Computed values

| formula | symmetry | system | functional | remark | step-edge dipole p_step per unit cell along the step (positive if the work function drops) [D] |
|---|---|---|---|---|---|
| WSi2 (tungsten silicide) | - | [1-10]-oriented step edge on the (110) face, C11b structure, unreconstructed, one layer high, from the vicinal (2 2 -1) surface with terraces 15.6 Å wide, second lowest-energy edge termination in PBEsol at midway chemical potentials, whose least coordinated atom is Si with 5 neighbours, stoichiometric | LDA on rescaled PBEsol geometries | such dipoles came out smaller than the few measured ones | -0.209 |
| Rh (elemental rhodium) | Fm-3m | [011]-oriented step edge on the (100) face, no reconstruction, monolayer-high, from the (5 -1 1) vicinal surface with 6.7 Å wide terraces | RPBE on rescaled PBEsol geometries | such dipoles came out smaller than the few measured ones | 0.089 |
| CoSi2 (cobalt disilicide) | - | [11-2]-oriented open step edge on the (111) face, fluorite structure, unreconstructed, full Si-Co-Si trilayer termination, stoichiometric single-layer step on vicinal (132), terrace width 7.5 Å, second most stable edge in PBEsol at midpoint chemical potentials, lowest-coordinated edge atom 5-fold Si | RPBE on rescaled PBEsol geometries | such dipoles came out smaller than the few measured ones | 0.366 |
| Ru (elemental ruthenium) | P63/mmc | [1-210]-oriented step edge, as found on vicinal surfaces inclined toward (10-10), on the (10-11) face, (30-32) vicinal slab, no reconstruction, step height 1 layer, terrace width 13.4 Å, short first interlayer spacing on the terrace, lowest-energy step-edge termination (PBEsol), minimum coordination number 8 at Ru | RPBE on rescaled PBEsol geometries | such dipoles came out smaller than the few measured ones | 0.048 |
| NiAl (nickel monoaluminide) | Pm-3m | step running parallel to [010] on Al-terminated (100) terraces, unreconstructed monolayer-high step on vicinal (401) with 11.4 Å wide terraces, second most favorable edge termination in PBEsol at the midpoint of the chemical potential range, 6-fold Al as its least coordinated atom, 0.5 extra Al atoms per step repeat over bulk plus terraces | r2SCAN+rVV10 on rescaled PBEsol geometries | such dipoles came out smaller than the few measured ones | -0.119 |
| RuAl (ruthenium monoaluminide) | Pm-3m | [1-11]-oriented step edge on the (110) face, no reconstruction, monolayer-high, from the (4 3 -1) vicinal surface with 8.5 Å wide terraces | LDA on rescaled PBEsol geometries | such dipoles came out smaller than the few measured ones | 0.085 |
| Mo (molybdenum) | Im-3m | [1-10]-oriented step edge on the (110) face, no reconstruction, monolayer-high, from the (5 5 -2) vicinal surface with 7.8 Å wide terraces | PBEsol | such dipoles came out smaller than the few measured ones | 0.416 |
| Ir (iridium) | Fm-3m | {100}-microfaceted close-packed step (A step) on the (111) surface, no reconstruction, monolayer-high, from the (112) vicinal surface with 6.3 Å wide terraces | LDA on rescaled PBEsol geometries | such dipoles came out smaller than the few measured ones | 0.080 |
| MoSi2 (moly disilicide) | - | [3-31]-oriented step edge on the (110) face, C11b structure, unreconstructed, one layer high, from the vicinal (5 4 -3) surface with terraces 10.2 Å wide | r2SCAN+rVV10 on rescaled PBEsol geometries | such dipoles came out smaller than the few measured ones | -0.011 |
| Cu (copper) | Fm-3m | [011]-oriented step edge on the (100) face, no reconstruction, monolayer-high, from the (5 -1 1) vicinal surface with 6.3 Å wide terraces | r2SCAN+rVV10 on rescaled PBEsol geometries | rough, as it depends on the slab's thickness; such dipoles came out smaller than the few measured ones | 0.029 |
| Al (aluminium) | Fm-3m | {100}-microfaceted close-packed step (A step) on the (111) surface, no reconstruction, monolayer-high, from the (335) vicinal surface with 9.0 Å wide terraces | LDA on rescaled PBEsol geometries | such dipoles came out smaller than the few measured ones | -0.062 |
| TiN (titanium(III) nitride) | Fm-3m | open-type step running in the [11-2] direction on the (111) facet with nitrogen termination, unreconstructed, one layer high, from the vicinal (375) surface with terraces 7.4 Å wide, second lowest-energy edge termination in PBEsol at midway chemical potentials, whose least coordinated atom is N with 2 neighbours, stoichiometric | r2SCAN+rVV10 on rescaled PBEsol geometries | such dipoles came out smaller than the few measured ones | 0.815 |
| NiSi2 (nickel disilicide) | - | close-packed step with a triangular microfacet (type B) between (111) terraces, fluorite structure, unreconstructed, terrace ending in a whole Si-Ni-Si layer, one layer high, from the vicinal (221) surface with terraces 11.0 Å wide, third lowest-energy edge termination in PBEsol at midway chemical potentials, whose least coordinated atom is Si with 4 neighbours, with 1 more Si atom per period than the crystal and its terraces would have | RPBE on rescaled PBEsol geometries | such dipoles came out smaller than the few measured ones | -0.302 |
| Ta (elemental tantalum) | Im-3m | [1-10]-oriented step edge on the (110) face, no reconstruction, monolayer-high, from the (7 7 -2) vicinal surface with 11.5 Å wide terraces | r2SCAN+rVV10 on rescaled PBEsol geometries | such dipoles came out smaller than the few measured ones | 0.700 |